DFT results

The (11-20) surface of PtNiAl3 [P3m1] (8.3 Å film) was studied in GGA-PBE, where its theoretical energy band gap equals 0.00 eV.

A 2D sheet of Bi₂Sb₂Se₃Te₃ [No. 6] (2-layer stack) was studied in HSE06@PBE, where its theoretical energy band gap equals 0.61 eV.

Within GGA-PBEsol, AsGaInSb [No. 156] is found to have a theoretical energy band gap of 0.00 eV.

Experimentally, AgBr (Fm-3m) has a band gap of 2.7 eV (rock-salt). Within PBE+D3(BJ), rock-salt AgBr [Fm-3m] is found to have a theoretical energy band gap of 0.66 eV.